Simulation summary

We ran PBE+D3(BJ) on NbMo2WTe8 (space group Pm) and found that its cell volume per atom is 24 A^3/atom.
When the (110) surface of ZrSi2 (space group Cmcm) (14.3 Å film) is calculated with DFT-PBE, the DOS near EF (about ±0.2 eV) is 0.342 states/eV per atom.
When hexagonal GaInSe2 (space group P63mc) is calculated with LDA+SOC, the calculated Eg (direct) is 0.164 eV.
We ran DFT (r2SCAN) on tetragonal AlKTe2 (space group I4/mcm) (remark: doubtful: it includes the strain energy of another functional's geometry) and found that its formation energy from the elements is -1.0 eV atom⁻¹.
We ran DFT (r2SCAN) on a neutral Mn vacancy in CuMnSb (space group I-4m2) (24-atom cell) and found that its DOS near EF (about ±0.4 eV) is 0.254 states/eV per atom, its spin polarisation near the Fermi level is 6.45 %, its total spin moment ms of the cell is 4.303 μ_B and its largest on-site spin moment is 4.106 μ_B.
We ran DFT (r2SCAN) on the (100) surface of YSc2InN4 (space group I4/mmm) (9.3 Å film) and found that its mean nearest-neighbour distance is 2.238 Å, its film thickness measured between the outermost atomic centers is 7.202 Å and its closest atom–atom distance is 2.163 Å.
When monoclinic BaCClNS (space group P21/m) is calculated with DFT-PBE, the calculated Eg is 4.0 eV.
When a 2D slab of rhombohedral Bi2GeTe4 (space group R-3m) (2 layers) is calculated with r2SCAN+rVV10, the ionization energy is 5.0 eV.
When neutral antisite silicon on the germanium sublattice (site 2 of 3) in monoclinic Ge3N8Si3 (space group Cc) (28-atom cell, from the pure elements) is calculated with PBE+D3(BJ) (remark: doubtful: it includes the strain energy of another functional's geometry), the formation energy E_f is -2.3 eV.
When the (001) facet of tetragonal scheelite bismuth vanadate (11.6 Å film) is calculated with PET-MAD-S 1.6 (machine-learned potential), the specific surface energy is 0.4 J/m².
When a neutral titanium vacancy defect (site 1 of 2) in orthorhombic O8PbTi3 (space group Cmmm) (24-atom cell) is calculated with DFT-PBEsol, the mean outward displacement of first-shell atoms from the defect site is 0.226 Å and the largest host-atom relaxation distance is 0.372 Å.
We ran PET-OMAD-S (machine-learned potential) on the (10-10) facet of trigonal Hf2N3Ti (space group P-3m1) (10.9 Å film) and found that its specific surface energy is 2.9 J/m².
When trigonal In3Ni2 (space group P-3m1) is calculated with DFT-PBE, the DOS near EF (about ±0.2 eV) is 0.351 states/eV per atom.
When neutral antisite bismuth on the tellurium sublattice (site 7 of 9) in a sheet of Bi5SbTe9 (30-atom cell) is calculated with LAK (remark: doubtful), the E_vac − EF is 5.3 eV.
We ran PBE+D3(BJ) on a neutral native selenium interstitial in hexagonal SSeW (space group P-6m2) (24-atom cell) (remark: doubtful: the cells may differ in a second way, such as a distortion that only some of them made, so their differences needn't come from the stated change) and found that its largest host-atom relaxation distance is 0.963 Å.
We ran PBE+D3 on Si8O15N (space group C2) and found that its largest on-site spin moment is 0.547 μ_B.